DFT results

* ZrSi₂ (Cmcm), off-center substitutional F at the Si site, Wyckoff 4c site of Si, shortest interatomic distance 2.39 Å (to Si): PBEsol + defect scattering theory (remark: not checked against measurements; another form has nearly the same energy) Δρ0,avg/c in the dilute limit 44.8 μΩ cm per at.%
* ordered Sc₀.₁₂₅Al₀.₈₇₅N (Cm), carbon in an interstitial position, ordered alloy: G0W0@r2SCAN + r2SCAN relaxation energies (remark: a lower state may be missing; the host's gap may be too narrow; not converged with the cell's size; not checked against measurements) ε(+/2+) − Ev 2.52 eV, ε(2-/-) − Ev 4.39 eV
* amorphous InGaZnO_x (In/Ga/Zn molar ratio 2/1/3), O atom (bonded to 1 In, 1 Ga and 2 Zn; 3.34 Å from the defect) at an O vacancy (charge 0; the missing O was bonded to 1 In, 1 Ga and 2 Zn; nearest metals Ga at 1.7 Å, In at 1.9 Å, Zn at 2.0 Å, Zn at 2.6 Å and Ga at 2.8 Å): LAK on r2SCAN geometries (remark: such values missed their lab check; a learned potential made the glass; it may ionize in a larger cell; the sign means little, as η is near 1) nuclear quadrupole coupling constant C_Q of ¹⁷O -3.29 MHz
* lone Pt atom on free-standing defective graphene with a two-atom vacancy, at the relaxed adatom position: r2SCAN+rVV10 (remark: this method missed its lab check) normal distance to the central plane of the 2D layer 0.51 Å
* PtAl₂ (Fm-3m), V_Pt–O complex, O coordinated by 3 Al: PBEsol on rescaled r2SCAN geometries (remark: not checked against measurements; a lower, broken-up form of the interstitial isn't counted) Eb of interstitial O to the vacancy (no ZPE, Eb > 0 for attraction) 2.28 eV, O–vacancy binding energy (relative to interstitial O, positive for attraction, with r2SCAN ZPE correction) 2.29 eV
* gas-phase dissociative ionization e⁻ + InH2(NEtMe) → InH(NEtMe) + H⁺ + 2 e⁻: B2GP-PLYP-D3(BJ)//ωB97X-D3(BJ) (remark: not checked against measurements) thermochemical threshold at 0 K 16.51 eV
* extra Al atom in PSG with P:Si = 1:8, q = +2, EF = Eg/2 above the VBM, average of the lowest-energy sites of all cells: DD-PBE0 on r2SCAN geometries (remark: not checked against measurements; the glass is a bond-switching model; charge or spin leaves the guest in some cells; this method may prefer other sites) solution energy relative to a free Al atom -3.59 eV
* V_O in amorphous In-Ga-Zn-O (In:Ga:Zn = 1:1:4 at. ratio), N = 156 atoms, sample 2, EF − E_CBM = 0, with respect to ½O₂: HISS (remark: a learned potential made the glass; not checked against measurements) formation energy of the energetically most favourable site, charge 0 3.06 eV
* amorphous InGaZnO4 with 6.9 OH per nm², reaction O-H* + Hf(NMe2)4 → O-Hf(NMe2)3* + HNMe2 (first ligand exchange), 1.16 nm² cell: rev-vdW-DF2//r2SCAN+rVV10 (remark: not checked against measurements; one patch of a glass that a learned potential made) reaction energy after desorption of the gaseous product, relative to the separated reactants -1.41 eV, best-site reaction energy including product desorption, from separated reactants to separated products (best of the sites found) -2.09 eV, reaction energy to the adsorbed product state, referenced to the separated reactants, before desorption -2.22 eV, energy required to desorb the gaseous product 0.81 eV
* F-covered Si(110) with one adatom bound to each topmost Si, etch step (*Si)SiF3 → *SiF + SiF2(g) (SiF2 leaving; once the site has reacted with 2 F2), computational cell spanning 1.25 nm² in the surface plane: HSE06-D3(BJ)//r2SCAN+rVV10 with a CCSD(T) cluster correction (remark: not checked against measurements; may include the relief of strain in an etched pit) reaction energy (to the adsorbed products, before desorption) 0.85 eV
* gas-phase dissociative electron attachment e⁻ + SnHMe2 → SnHMe⁻ + CH3: PBE0-D3(BJ)//ωB97X-D3(BJ) (remark: not checked against measurements) thermochemical threshold at 0 K 0.76 eV
* amorphous HfO2 on amorphous In3GaZn2O8, Ga atom (bonded to 6 O at 1.95 to 2.05 Å; 4.0 Å into the amorphous In3GaZn2O8 from the interface) in a stack: PBEsol ΔSCF on HSE06 geometries (remark: atoms' shifts narrowly missed their lab check; one small model of the interface) Ga 2p CLS vs. mean BE inside a-In₃GaZn₂O₈ 0.04 eV, Ga 2p BE shift due to initial-state effects, relative to the average BE inside the a-In₃GaZn₂O₈ layer 0.00 eV, final-state contribution to the Ga 2p core-level shift relative to the mean line inside the amorphous In₃GaZn₂O₈ 0.04 eV
* electron-impact ion-pair formation from gas-phase TiO(OH)₂ yielding TiO(OH)⁺ and OH⁻: B2GP-PLYP-D3(BJ)//ωB97X-D3(BJ) (remark: not checked against measurements) thermochemical threshold at 0 K 10.53 eV
* vapor-phase conversion of ZrCl₄ and Al(CH₃)₃ into Zr(CH₃)Cl₃ and Al(CH₃)₂Cl by exchange of ligands: r2SCAN-D4//ωB97X-D3(BJ) (remark: not checked against measurements) molar reaction enthalpy ΔrH at T = 298 K 13.8 kJ/mol
* amorphous Si₃N₄ surface with 4.3 NH₂ nm⁻² and 4.3 NH nm⁻², reaction [C5H7O2]* + RuCp2 → C5H5* + [C5H7O2]Ru(C5H5) (RuCp2 = bis(cyclopentadienyl)ruthenium) at a full inhibitor layer of acetylacetone (enol) (bound by Hacac + NH2* → C5H7O2* + NH3; 3.4 per nm²), cell footprint 1.16 nm²: optB88-vdW//r2SCAN+rVV10 (remark: not checked against measurements; from a constrained structure, not a true saddle; its edge-sharing tetrahedra may be unusually reactive; one patch of a glass that a learned potential made; the slab has a lower form) transition-state energy relative to the separated reactants 6.09 eV, activation barrier relative to the adsorbed state 6.87 eV
* W at the coincidence interface of Ru(0001) with Ta-terminated WC-type TaN(0001), one solute atom per 1.01 nm², matched at 16:13 surface cells, rotated by 13.9°, TaN strained by 2.2% and 2.2%: r²SCAN (remark: not checked against measurements; an idealized interface, with no sites tried inside the TaN) min E_seg vs. substitutional solute in bulk Ru (E_seg < 0: segregation favored) -0.12 eV
* reaction H₃PO₄ + Si(OH)₂(SiH₃)₂ → Si(OH)₂(SiH₃)(OP(O)(OH)₂) + SiH₄ in aqueous solution, 1 M undissociated species in pure water, implicit solvent only: ωB97M-V/SMD//B3LYP-D4 (remark: checked against only a few measurements) ΔG of reaction (25 °C) -124.8 kJ/mol, electronic energy of reaction -127.0 kJ/mol
* Ga dangling bond (backed by three As) with added H near the interface of Al2O3 on In0.5Ga0.5As(110), in In₀.₅Ga₀.₅As, 0.8 Å from interface 2 (lower (110) face of In₀.₅Ga₀.₅As, against Al₂O₃): HISS (remark: one site in one model; a lower structure may be missing; not checked against measurements) energy of reaction for passivation, with the atomic chemical potential fixed by H₂ molecules and EF at the centre of the In₀.₅Ga₀.₅As band gap (negative if energy is released) 0.15 eV
* isolated neutral Be–Ag diatomic system, lowest-energy state found, zero impact parameter, as a function of c.m. collision energy: scalar-relativistic CCSD(T) (remark: not checked against measurements) r_min at 1000 eV 0.3603 Å, r_min at 3000 eV 0.2233 Å
* RhF₃* dissociation to RhF₂* + F* at the (111) surface of rhodium: optB88-vdW//rev-vdW-DF2 (remark: this method puts whole depositions too far uphill) reaction energy at infinite separation of the adsorbed species -0.08 eV
* Mo(111) with adsorbed C₂H₂: detailed balance with unit sticking on RPBE//rev-vdW-DF2 (remark: the same calculation in rev-vdW-DF2 missed its lab check on binding energies) lg(k_des/s⁻¹) at T = 200 °C -10.7, lg(k_des/s⁻¹) at T = 300 °C -5.9, lg(k_des/s⁻¹) at T = 400 °C -2.5
* Zn/Hf co-substituted AlN in the layered hexagonal phase, kept flat, with cation-site fractions of 12.5% and 12.5%, respectively, fully relaxed, single Al₃₆Zn₆Hf₆N₄₈ SQS: r2SCAN+rVV10 effective number of nearest neighbors of N 4.4, average bond length of N 1.977 Å
* clean TiN(100), inhibitor layer of chlorotrimethylsilane (bound by SiMe3Cl → SiC3H9* + Cl*), cell footprint 1.78 nm²: rev-vdW-DF2//r2SCAN+rVV10 (remark: r2SCAN+rVV10 missed its lab check on layers' densities and losses; its electronic state is in doubt) reaction energy per additional molecule on increasing the coverage from 0 to 0.6 nm⁻² -0.68 eV, reaction energy per additional molecule on increasing the coverage from 0.6 to 1.1 nm⁻² -0.62 eV, reaction energy per additional molecule on increasing the coverage from 1.1 to 1.7 nm⁻² -0.46 eV, reaction energy per additional molecule on increasing the coverage from 1.7 to 2.2 nm⁻² -0.24 eV, reaction energy per additional molecule on increasing the coverage from 2.2 to 2.8 nm⁻² 1.95 eV
* amorphous InGaZnO_x (In/Ga/Zn molar ratio 3/1/1), O atom (bonded to 2 In and 1 Zn at 1.99 to 2.09 Å), defect-free, melt-quenched sample 2: HSE06 on r2SCAN geometries (remark: such values missed their lab check; a learned potential made the glass; the sign means little, as η is near 1) nuclear quadrupole coupling constant C_Q of ¹⁷O 2.79 MHz